DFT results

Calculations on KCsSeF6 in #149 with DD-RSH-CAM yield a photon energy at which the absorption coefficient reaches 10 μm⁻¹ of 8.952 eV, a reflectivity R(λ = 589 nm) of 2.885 %, a n(589 nm) of 1.409, an optical constant k at λ = 589 nm of 0.000, a n(193 nm) of 1.513 and an optical constant k at λ = 193 nm of 0.000.
Calculations on β-beryllium monoxide (ε_biax = +3% in the (100) plane) with WC yield a photon energy at which the absorption coefficient reaches 10 μm⁻¹ of 7.320 eV, a reflectivity R(λ = 589 nm) of 7.441 %, a n(589 nm) of 1.750, an optical constant k at λ = 589 nm of 0.000, a n(193 nm) of 2.000 and an optical constant k at λ = 193 nm of 0.003. Experimentally, unstrained BeO (P63mc) has a refractive index of 1.716 (powder, fired at 1300 C).